First-principles data

crystal	space group	case	functional	remark	result
gas-phase reaction Pd(PF3)3 → Pd(PF3)2 + PF3	-	-	a collision-limit estimate on ωB97M-V//PBE0-D3(BJ)	not checked against measurements	log10(k∞,max/s⁻¹) at 200 °C 7.5; log10(k∞,max/s⁻¹) at 300 °C 9.3; log10(k∞,max/s⁻¹) at 400 °C 10.6
amorphous MoO3 with 4.1 OH/nm² (model of the native oxide on Mo)	-	reaction Ru(tmm)(CO)3 → Ru(tmm)(CO)2* + CO (Ru(tmm)(CO)3 = tricarbonyl(trimethylenemethane)ruthenium) at a full inhibitor layer of 3-hexyne (bound by hexyne + H* → C6H11*; 2.7 per nm²), less one molecule per cell,, 1.46 nm² cell, gas at 10 Pa	transition-state theory on rev-vdW-DF2//r²SCAN+rVV10	not checked against measurements; an unconfirmed saddle; one patch of a glass that a learned potential made; with estimated vibrations	Arrhenius activation energy at 250 °C, relative to the adsorbed state 2.05 eV; base-10 logarithm of the unimolecular rate constant from the adsorbed state in s⁻¹ at 250 °C -6.3; log k_b (base 10, backward reaction, s⁻¹) at 250 °C 10.7; base-10 logarithm of the reactive sticking coefficient, 250 °C -18.0
unsupported 6-cation-layer Hf0.5Zr0.5O2 (110) slab cleaved from the tetragonal P42/nmc phase	-	indexed on a 3.6 × 3.6 × 5.2 Å cell, Hf and Zr in alternate planes, with 2 × (O replaced by NH) on each face per 26 Å² cell	r²SCAN+rVV10	not checked against measurements; it may have no barrier to the lower form; only metastable	mean interplanar spacing of cation planes 1 and 2 over both film surfaces, indexed from each surface inwards 2.424 Å; mean interplanar spacing of cation planes 2 and 3 over both film surfaces, indexed from each surface inwards 2.562 Å; mean interplanar spacing of cation planes 3 and 4 over both film surfaces, indexed from each surface inwards 2.545 Å
TiSi2	Fddd	He bound to the Si vacancy	r2SCAN	not checked against measurements	log₁₀(N_vac/N_host) for a trapped He fraction of 0.5 at T = 100 °C -36.3; log₁₀(N_vac/N_host) for a trapped He fraction of 0.5 at T = 400 °C -20.2; log₁₀(N_vac/N_host) for a trapped He fraction of 0.5 at T = 800 °C -12.7
methylated a-SiO2 (SiOCH model) with 2.8 Si-CH3 and 1.4 OH per nm²	-	MoF6 adsorbed, 1.45 nm² cell, gas at 10 Pa	transition-state theory on optB88-vdW//r²SCAN+rVV10	not checked against measurements; one patch of a glass that a learned potential made; the slab may have a lower form	common logarithm of the fraction of sites occupied by the intact molecule at equilibrium at 250 °C, disregarding reactions -6.3
amorphous InGaZnO4	-	Zn atom (bonded to 4 O; 3.31 Å from the defect) at an O vacancy (charge +2; the missing O was bonded to 2 In and 2 Ga; nearest metals Ga at 2.2 Å, In at 2.3 Å, Ga at 2.3 Å, In at 2.7 Å and Zn at 3.0 Å)	HSE06 on r²SCAN geometries	such values missed their lab check; a learned potential made the glass; includes a lasting rearrangement of the glass	zinc-67 quadrupolar coupling C_Q -15.4 MHz
YAu	Cmcm	r2SCAN structure, axes a < c < b	HSE06	-	resistivity–mean free path product for transport along a, constant-λ approximation 13.9 ×10⁻¹⁶ Ω m²; resistivity–mean free path product for transport along b, constant-λ approximation 18.3 ×10⁻¹⁶ Ω m²; (ρ₀λ)_c, constant mean free path 15.0 ×10⁻¹⁶ Ω m²; ρλ product (constant mean free path, from the direction-averaged conductivity) 15.5 ×10⁻¹⁶ Ω m²
O-vacancy defect in an a-In-Zn-O film composition of In:Zn = 1:2 (atomic)	-	Fermi level at the conduction band minimum, against ½O2	HISS	a learned potential made the glass; not checked against measurements	std. dev. over samples of E_f at the most stable site, charge +2 0.32 eV; std. dev. over samples of E_f at the most stable site, charge 0 0.37 eV
dissociative electron attachment to gas-phase CuBr producing Cu⁻ and Br	-	-	ωB97M-V//ωB97X-D3(BJ)	not checked against measurements; includes a large, rough spin-orbit shift	thermochemical threshold at 0 K 2.17 eV
β-Si3N4	P6_3/m	substitutional carbon on the silicon site next to substitutional oxygen on the nitrogen site, charge +1, on the N site with 3 Si at 1.73 Å	r2SCAN	-	average partial charge from Bader analysis of 3 nitrogen atoms 1.9 Å away from the defect center -1.82 e; average partial charge from Bader analysis of 2 silicon atoms 2.5 Å away from the defect center 3.12 e; Bader atomic charge at a single N site (distance to defect centre: 2.9 Å) -2.30 e; average partial charge from Bader analysis of 2 silicon atoms 2.9 Å away from the defect center 3.07 e; average partial charge from Bader analysis of 2 nitrogen atoms 3.1 Å away from the defect center -2.31 e; average partial charge from Bader analysis of 2 silicon atoms 3.2 Å away from the defect center 3.08 e
RP-type layered perovskite Sr2TiO4	-	(001) film at -0.5% biaxial strain, space group I4/mmm, the ideal Ruddlesden-Popper cell's axes a ≤ b	r²SCAN+rVV10	not checked against measurements	a-axis lattice constant 3.857 Å; b lattice parameter 3.857 Å; lattice parameter c 12.597 Å; V per formula unit 93.68 Å³; average cation–anion–cation bond angle between linked octahedra 180.0 deg
a 5-atom Rh cluster on monolayer WS2	-	lowest form found, unreacted with the surface	r²SCAN+rVV10	this method missed its lab check	average adatom–adatom binding energy per atom of the cluster, isolated-adatom reference (positive = attractive) 0.88 eV; energy to remove one atom from the cluster as an isolated adatom 1.16 eV; excess energy per atom relative to the bulk metal 2.24 eV; cohesive energy per atom of the adsorbed cluster, including its bonding to the surface, vs. free atoms (positive = bound) 3.54 eV; dissociation energy into adsorbed 3-atom and 2-atom clusters 2.02 eV
In2O3 in the amorphous phase	-	In atom (bonded to 6 O; 3.62 Å from the defect) at an O vacancy holding one H (charge +1; as H on metal; the missing O was bonded to 3 In; nearest metals In at 1.6 Å, In at 2.2 Å, In at 2.4 Å, In at 3.1 Å and In at 3.8 Å)	r2SCAN	such values missed their lab check, which had only other elements; a learned potential made the glass; includes a lasting rearrangement of the glass	¹¹⁵In NMR quadrupolar coupling parameter C_Q 203 MHz; quadrupolar asymmetry 0.52
monoclinic HfO2	P2_1/c	substitutional carbon on the oxygen site next to an interstitial hydrogen atom, charge -1, on the O site with 4 Hf at 2.14 to 2.25 Å	r2SCAN	-	Bader atomic charge at a single Hf site (distance to defect centre: 2.7 Å) 2.57 e; average partial charge from Bader analysis of 2 oxygen atoms 3.0 Å away from the defect center -1.29 e; mean Bader charge on the 2 O atoms in the lower-valued of 2 groups at 3.1 Å from the defect centre -1.33 e; partial charge q from Bader analysis of one O atom 3.1 Å away from the defect center, the higher in signed value of 2 types there -1.29 e; Bader atomic charge at a single O site (distance to defect centre: 3.2 Å) -1.35 e; Bader atomic charge at a single O site (distance to defect centre: 4.2 Å) -1.30 e
CH2CHCC* → CHCHCC* + H* on Cu(111)	-	-	optB88-vdW//rev-vdW-DF2	not checked against measurements	ΔE of reaction with adsorbates at infinite separation 0.68 eV
BAs	F-43m	vacancy Frank partial, Burgers vector 1/3⟨111⟩, line along ⟨110⟩, fault plane (111), lowest core structure found, dipole array with cores 14 Å apart	r2SCAN	not checked against measurements	smallest bond angle in the arsenic-core dislocation structure 56 deg; max. bond angle, As dislocation core 144 deg; minimum Voronoi atomic volume deviation from the bulk value in the As dislocation core -8.7 %; maximum Voronoi volumetric strain of an atom at the As core, relative to bulk 26.2 %
reaction Ni(CH2CHCH2)(Cp)* → Ni(cyclo[CCHCHCHCH])(CH2CHCH2)* + H* on Ni-terminated δ-Ni2Si(100) (axes b < a < c)	-	-	rev-vdW-DF2	this method missed its lab check; close to its periodic image, so may depend on the cell's size; the barrier may be too low, as DFT didn't follow the whole path	activation energy from the adsorbed reactant 1.43 eV; E_a,app (from the gas-phase reactant) -1.83 eV
Al/Ni-terminated D513 Ni2Al3(10-10) with a flat, clean surface	-	cut with its top layer 1.16 Å above the next (Al/Ni) layer, primitive surface cell	LAK + Boltzmann transport	the same calculation in r2SCAN missed its lab check on pure metals	1 − p, with p the Fuchs specularity parameter (0 for specular reflection) 0.143; excess resistivity × film thickness per surface, thick-film limit, mean over current directions 4.61 μΩ cm nm; surface-scattering contribution to the resistivity–thickness product per surface, thick-film limit, current along [1-210] 2.17 μΩ cm nm; surface-scattering contribution to the resistivity–thickness product per surface, thick-film limit, current along [0001] 7.05 μΩ cm nm; diffuse scattering fraction 1 - p before relaxation (0 for specular scattering) 0.157; Δρ·d per surface, thick-film limit, p = 0 32.17 μΩ cm nm
In-doped wurtzite AlN with In on 33.3% of cation sites	-	(0001) film at -1% biaxial strain, one quasi-random Al32In16N48 cell	r2SCAN	not checked against measurements	static k value perpendicular to the c-axis at fixed strain 8.93; clamped static relative permittivity along the c axis 10.29
elementary step C2H5* + O* → C2H4* + OH* on Rh(211)	-	-	rev-vdW-DF2	this method missed its lab check	transition-state energy relative to the separately adsorbed reactants 1.13 eV
isolated Zr⁰–Nb⁰ atom pair	-	lowest electronic state found, classical scattering by the repulsive part of the potential, by centre-of-mass energy	scalar-relativistic PBE0	not checked against measurements	transport cross section at 100 eV 4.58 Å²; transport cross section at 300 eV 3.03 Å²; transport cross section at 1000 eV 1.69 Å²; transport cross section at 3000 eV 0.879 Å²
a-In-Zn-O (cation ratio In:Zn = 2:1)	-	Zn atom (neighbours O at 1.92, 1.96 and 1.97 Å; H at 1.72 Å; nearest metal In at 3.05 Å; 1.72 Å from the defect) at interstitial H (charge -1; as H on metal; nearest metals Zn at 1.7 Å, In at 1.8 Å, Zn at 3.0 Å, In at 3.2 Å and In at 3.3 Å)	HSE06 on r²SCAN geometries	such values missed their lab check; a learned potential made the glass; usually not the lowest form at this charge	zinc-67 quadrupolar coupling C_Q -20.6 MHz; quadrupolar asymmetry 0.63
gas-phase addition reaction of RuO4 with H2 giving RuO2(OH)2	-	-	CCSD(T)//ωB97X-D3(BJ)	not checked against measurements	enthalpy change from reactants to products at 298 K -199.2 kJ/mol
the aqueous equilibrium [MoOF4(OH)]⁻ ⇌ [MoO2F4]²⁻ + H⁺	-	-	r²SCAN-D4/SMD//B3LYP-D4 with no outer waters and a literature proton hydration energy	the same calculation in ωB97M-V/SMD missed its lab check; the method's mean absolute error on like measurements is 4.0 log units	dissociation constant (pKa, 25 °C) 0.6
SiF3-NHSiH3 + N(CH3)4⁺/OH⁻ reaction in water (Si–N cleavage, silicon nitride cluster model)	-	3 further explicit waters, etchant at 1 mol/L, its parts already together, associative path	ωB97M-V/C-PCM//B3LYP-D4	this method missed its lab check; the change with temperature is unreliable; ωB97M-V's Si-N barriers are far below those from measured etch rates	common logarithm of the transition-state theory (TST) rate per bond per second with 1 molar pre-associated etchant at 80 °C 3.0
B3 AlP	-	substitutional carbon on the aluminum site	HSE06	a lower state may be missing; this method missed its lab check on levels	PL FWHM (300 K, hole capture, initial charge 0) 0.29 eV
HI adsorbate on a bare silicon (100) substrate, p(2×2) buckled-dimer surface	-	coverage 0.85 per nm², intact	RPBE-D3//r²SCAN+rVV10	the same calculation in r2SCAN+rVV10 missed its lab check; at best metastable, as a reacted form is lower in r2SCAN+rVV10	E_slab+ads − E_slab − E_ads,free -0.25 eV
an isolated pair of neutral Ar and Cu atoms	-	lowest electronic state found, relative to the separate atoms	scalar-relativistic r²SCAN	not checked against measurements	pair interaction energy at an interatomic distance of 1.1 Å 44.83 eV; pair interaction energy at an interatomic distance of 1.2 Å 28.84 eV; pair interaction energy at an interatomic distance of 1.3 Å 18.34 eV; pair interaction energy at an interatomic distance of 1.4 Å 11.53 eV; pair interaction energy at an interatomic distance of 1.5 Å 7.170 eV; pair interaction energy at an interatomic distance of 1.6 Å 4.428 eV
clean Ru(0001)	-	Mg atom (bonded to 2 C, and to 4 Ru of the surface) of intact adsorbed MgCp2, coverage 0.99 per nm²	PBEsol ΔSCF on r²SCAN+rVV10 geometries	its lab check passed, but had no case like this; partly dissociated, with a bond stretched by over 18%; its calibration, in a metal, may not carry over	Mg 2p3/2 core-electron binding energy (CEBE) from E_F on a scale anchored to one measured line 49.63 eV
4H-SiC	P6_3mc	substitutional scandium on the silicon site next to interstitial carbon, 4H polytype, charge -2, Cs symmetry	HSE06 at r²SCAN's lattice	-	carbon–carbon bond distance in the defect centre 1.383 Å
single interstitial Mo atom in a-Zr41Si11N48	-	relaxed from the largest voids, mean over sites	r2SCAN	this method missed its lab check; a learned potential made the glass; the electronic state varies in some hops; the glass settled further at some sites; single hops understate the barrier to diffusion	min E_m (single hop) 1.51 eV; dissolution energy at the saddle point of the lowest-barrier hop, relative to bulk Mo 2.80 eV
clean Mo(110)	-	reaction [C4H7O]* + Ru(tmm)(CO)3 → [C4H7O]Ru(tmm)(CO)2* + CO (Ru(tmm)(CO)3 = tricarbonyl(trimethylenemethane)ruthenium) at a full inhibitor layer of butanal (bound by butanal → C4H7O* + ½ H2; 5.9 per nm²), 1.54 nm² cell, gas at 10 Pa	transition-state theory on rev-vdW-DF2//r²SCAN+rVV10	not checked against measurements; a structure isn't fully relaxed; from a constrained structure, not a true saddle; the final products' energy is unknown; with estimated vibrations	log₁₀ of the net reaction rate per surface site (s⁻¹) at 150 °C, side reactions ignored -58.2; log₁₀ of the net reaction rate per surface site (s⁻¹) at 250 °C, side reactions ignored -47.6; log₁₀ of the net reaction rate per surface site (s⁻¹) at 350 °C, side reactions ignored -40.5